Calculated properties

Q: What does Boltzmann equation in PET-MAD, on a structure that the potential relaxed and DFT didn't, with In's mass set to 69.7 give for InAlO3 (indium aluminum oxide) (P63/mmc, hexagonal) (temperature: 300, grain: 20, mass of: In, mass: 69.7)?
A: The orientationally averaged lattice thermal conductivity κ_lat with boundary scattering in 20 nm grains and one element's mass modified (ML potential, BTE, T = 300 K) is 10.13 W/m-K.

Q: What does Boltzmann equation in PET-MAD, on a structure that the potential relaxed and DFT didn't, with Cd's mass set to 65.4 give for CdSnP2 (cadmium tin phosphide) (P-4m2, tetragonal) (temperature: 300, grain: 20, mass of: Cd, mass: 65.4)?
A: The orientationally averaged lattice thermal conductivity κ_lat with boundary scattering in 20 nm grains and one element's mass modified (ML potential, BTE, T = 300 K) is 4.19 W/m-K.